We ran r²SCAN+D3(BJ) on As substituting for Se in tetradymite-type Sb2SeTe2 (R-3m) (1 in 13) and found that its cell parameter a is 4.188 Å, its cell length c is 30.48 Å, its mean dopant–neighbour distance over the 6 closest atoms is 2.922 Å and its atomic volume change ΔΩ/Ω0 is -0.724 %.
We ran r2SCAN on La3GeN (C2/m) and found that its cell parameter a is 9.930 Å, its b lattice parameter is 9.930 Å and its cell length c is 5.143 Å.
When the O(C) defect (site 1 of 2) in titanium vanadium carbide (Ti5V2C3) (R-3m, rhombohedral) (sublattice concentration 1/12) is calculated with r2SCAN, the cell parameter a is 2.984 Å, the cell length c is 49.49 Å, the mean dopant–neighbour distance over the 6 closest atoms is 2.133 Å and the atomic volume change ΔΩ/Ω0 is -0.023 %.
We ran r2SCAN on the Pd(Au) defect (site 2 of 4) in intermetallic Au9AgIn2 (P4/mmm, tetragonal) (sublattice concentration 1/18) and found that its cell parameter a is 4.143 Å, its cell length c is 12.52 Å, its mean dopant–neighbour distance over the 12 closest atoms is 2.926 Å and its atomic volume change ΔΩ/Ω0 is -0.870 %.